rev-vdW-DF2 gives a (11-20)-oriented surface of Sc<sub>4</sub>Ru<sub>2</sub>ZnGa [R-3m] (thickness t = 11.4 Å) a density of states within about 0.2 eV of the Fermi level of 0.759 states/eV per atom.
HSE06 hybrid DFT gives a (001)-oriented surface of MnAlSi [P4/nmm] (thickness t = 5.7 Å) a density of states within about 0.2 eV of the Fermi level of 0.274 states/eV per atom, a spin polarisation near the Fermi level of 19.65 % and a largest spin moment on one atom of 3.511 μB.
r²SCAN+SOC predicts that a (100)-oriented surface of NbPd [C2/m] (thickness t = 18.1 Å) has a density of states within about 0.2 eV of the Fermi level of 0.814 states/eV per atom.
HSE06 hybrid DFT gives FeCo<sub>3</sub>Ni<sub>2</sub> [P3m1] a density of states within about 0.2 eV of the Fermi level of 0.367 states/eV per atom, a spin polarisation near the Fermi level of -47.40 % and a largest spin moment on one atom of 3.095 μB.
r²SCAN+SOC predicts that a (100)-oriented surface of Ba<sub>2</sub>Cu<sub>4</sub>Zn<sub>5</sub> [C2/m] (thickness t = 10.2 Å) has a density of states within about 0.2 eV of the Fermi level of 0.428 states/eV per atom.
vdW-DF2 gives a (100)-oriented surface of Np<sub>2</sub>Ni<sub>2</sub>In [P4/mbm] (thickness t = 7.0 Å) (remark: not the ground state) a density of states within about 0.2 eV of the Fermi level of 1.530 states/eV per atom, a spin polarisation near the Fermi level of 52.44 % and a largest spin moment on one atom of 3.822 μB.
DFT (PBEsol) gives a (10-11)-oriented surface of Co<sub>2</sub>Cu<sub>2</sub>Al [R-3m] (thickness t = 6.6 Å) a density of states within about 0.2 eV of the Fermi level of 0.900 states/eV per atom, a spin polarisation near the Fermi level of -46.16 % and a largest spin moment on one atom of 1.484 μB.
r2SCAN meta-GGA predicts that MgZn<sub>2</sub> [C2/c] has a density of states within about 0.2 eV of the Fermi level of 0.244 states/eV per atom.